Computed values

## inward transport of atomic phosphorus at the Mo3Si (110) facet terminated by silicon, 1.5 phosphorus atoms nm⁻², surface to subsurface (depth ≤ 2.15 Å), most stable site in each region
BEEF-vdW on rescaled rev-vdW-DF2 geometries results
remark: not checked against measurements; the saddle leads to a state with a displaced host atom
overall barrier (without zero-point energy): 3.03 eV

## baddeleyite-type hafnium dioxide, Si_Hf-H_i, overall spin moment 0 μB when the defect charge is +1, 1 μB when it is 0
HSE06 results
remark: one charge is never the lowest (negative U); one vibration describes it poorly; the host also self-traps holes; such values missed their lab check
emission width at 0 K (hole capture at charge 0): 0.51 eV

## NiAl (Pm-3m), F-O pair (F off-centre on a vacant Ni site and O off-centre on a vacant Ni site), CsCl type structure, 108-site supercell, 2.35 Å apart, on lattice sites 2.86 Å apart, sharing no host neighbours, F beside 2 Al, O beside 4 Al and 1 Ni
r2SCAN results
shortest O-Al distance: 1.95 Å
displacement of O off the lattice site: 1.24 Å

## AlSc (Pm-3m), Cd impurity, chemical potentials bounded by the elemental phases or spontaneous vacancy formation, competing compounds not considered
optB86b-vdW on r²SCAN geometries results
remark: the same calculation in r2SCAN missed its lab check; this route is in doubt
equilibrium activation energy of diffusion by Sc vacancies, from its most stable site (Sc-rich): 4.33 eV
equilibrium activation energy of diffusion by Al vacancies, from its most stable site (Sc-rich): 3.00 eV
equilibrium activation energy of diffusion by Sc vacancies, from its most stable site (Al-rich): 1.56 eV
equilibrium activation energy of diffusion by Al vacancies, from its most stable site (Al-rich): 4.03 eV

## AlN(10-10) surface with every top-layer Al capped by one NH2 and every top-layer N capped by one H, reaction N-AlMe2* + NH2 → N-AlMe(NH2)* + Me (ligand's substitution by a radical; following N-H* + AlMe3 → N-AlMe2* + CH4; the grafted Al is bonded to one N and one NH2 of the surface), 0.93 nm² supercell
transition-state theory on RPBE//r²SCAN+rVV10 results
remark: not checked against measurements
log10 of the rate of crossing the barrier in s⁻¹ (from the gas at 1 Torr, per free site, 100 °C): -11.8
log10 of the rate of crossing the barrier in s⁻¹ (from the gas at 1 Torr, per free site, 200 °C): -8.8
log10 of the rate of crossing the barrier in s⁻¹ (from the gas at 1 Torr, per free site, 300 °C): -6.8
log10 of the rate of crossing the barrier in s⁻¹ (from the gas at 1 Torr, per free site, 400 °C): -5.3

## fluorine substituting for oxygen in amorphous gallium zinc oxide with Ga:Zn = 1:5, O site originally coordinated by four Zn atoms at 1.96, 2.00, 2.02 and 2.03 Å
r2SCAN results
remark: a learned potential made the glass; not checked against measurements; one site in one model
Fermi level, counted upwards from the conduction band minimum, at which the ion takes two electrons and parts into a neutral O vacancy and a distant ion (charge +1): 0.47 eV

## aq. ClO⁻ oxidation of Si(SiH3)3-SiH3 (Si-Si bond, Si cluster model), 1 M etchant, +3 explicit H2O, multi-step oxidation
ωB97M-V/C-PCM//B3LYP-D4 results
remark: this method missed its lab check; only the oxidant's O transfer was searched, and its Cl transfer may be much faster
Gibbs energy barrier at 25 °C (largest rise from the reactants or any minimum reached first): 52.0 kJ/mol
log10 of the Eyring rate per bond in s⁻¹ (25 °C, 1 mol/L of etchant): 3.7

## titanium mononitride (Fm-3m), vacancy-mediated migration of Ga, on the N sublattice, in a pair with one N vacancy
RPBE on r²SCAN geometries results
remark: not checked against measurements; activation energies built on it missed their lab check
migration barrier (in all three dimensions): 2.61 eV
top of the highest hop in which the guest moves (above the lowest guest-vacancy pair): 2.17 eV

## Al2O3 on As-terminated In0.5Ga0.5As(001), As atom (bonded to 1 H at 1.52 Å, 1 Ga at 2.50 Å and 1 In at 2.65 Å; bonded to the added H; 0.8 Å into the In0.5Ga0.5As from the interface) at a regular As-As bond with added 2 H (charge 0; 1.2 Å into the In0.5Ga0.5As from the interface) in a stack
r²SCAN ΔSCF on HSE06 geometries results
remark: atoms' shifts narrowly missed their lab check; one small model of the interface; the alloy is an ordered stand-in; atoms move off their sites
core-level As 3d binding-energy shift (relative to the mean line inside the In0.5Ga0.5As without the defect): 0.36 eV

## 4H-carborundum, Mg_Si-F_i, 4H polytype, charge 0, Cs symmetry, local vibrational mode: the 3rd highest of 6, in a phonon gap
r2SCAN results
share of the mode's kinetic energy (on a C 2.01 Å from the defect's Mg): 0.34
share of the mode's kinetic energy (on a C 2.02 Å from the defect's Mg): 0.25
share of the mode's kinetic energy (on the defect's Mg): 0.12
share of the mode's kinetic energy (on a Si 2.55 Å from the defect's Mg, the higher in share of 2 such): 0.05
share of the mode's kinetic energy (on a Si 2.55 Å from the defect's Mg, the lower in share of 2 such): 0.04

## θ-aluminium oxide, F_O-N_O, charge -1, spin 1/2, on the O site with 3 Al at a mean 1.83 Å and the O site with 4 Al at a mean 1.93 Å, about C1 symmetry, nucleus: F with 2 Al at 1.82 to 1.89 Å, part of the defect, 1.82 Å from the atom with the most spin
HSE06 results
remark: this charge is never the stable one; in a test radical the isotropic part was over 25% off the all-electron value
principal ¹⁹F hyperfine value (smallest in size): 937 MHz
principal ¹⁹F hyperfine value (middle in size): 942 MHz
principal ¹⁹F hyperfine value (largest in size): 1099 MHz
core-polarization part of the isotropic ¹⁹F hyperfine coupling: -14.3 MHz

## (101)-oriented alpha-cristobalite SiO2 with 4.9 Q3 Si-OH surface sites per nm², band of the Hf-O stretch of OH bonded to Hf (mixed with the bend of OH bonded to Hf; one mode per cell) at the reacting site before the step O-HfCl(OH)2* + H2O → O-Hf(OH)3* + HCl (earlier: HfCl4 binds at O-H and loses Cl as HCl, then H2O replaces the grafted group's Cl with OH, releasing HCl (twice)), 1.6 nm² surface cell
rev-vdW-DF2 results
mean length of the stretching bonds: 1.982 Å

## O* on Ru(0001) in the presence of 3.1 adsorbed Me-amd per nm², 1.59 nm² cell, Me-amd: N,N'-dimethylacetamidinate
r²SCAN+rVV10//rev-vdW-DF2 results
remark: the same calculation in rev-vdW-DF2 missed its lab check on clean surfaces; the clean surface's cell may differ in width
change in adsorption energy from the clean surface (positive if weaker): 0.07 eV

## O-vacancy defect near the interface of an amorphous La2O3 film on amorphous SiO2, 4-coordinated site (all La) in amorphous La2O3, 2.2 Å away from interface 2
HISS results
remark: one site in one model; a nearby site is lower; a lower state of another sort isn't counted; not converged with the cell's size; a lower structure may be missing; the same calculation in HSE06 missed its lab check
transition level above valence band of amorphous La2O3 (+2/+1): 4.28 eV

## gas-phase abstraction Ir(MeCp)(chd) + F → Ir(cyclo[CH2CHCHCHCHCH])(MeCp) + HF, chd: 1,3-cyclohexadiene
ωB97X-D3(BJ) results
C-H distance (reacting bond in the first reactant): 1.11 Å
C-H Mayer bond order (reacting bond in the first reactant): 0.93
Hirshfeld charge on the Ir in the first reactant: 0.15 e
Hirshfeld charge on the C at the reaction site in the first reactant: -0.08 e

## yttrium-substituted HfO2 in the polar oIII phase (Pca2_1, 12.5 cat.% dopant aggregated on neighboring cation sites, compensated by V_O on 3.12% of the O sublattice), stress-free Hf28Y4O62 supercell, uniform ferroelectric switching through the tetragonal phase
r²SCAN+rVV10 results
volume per cation site (at the transition state): 33.69 Å³
calculated band gap (at the transition state): 4.66 eV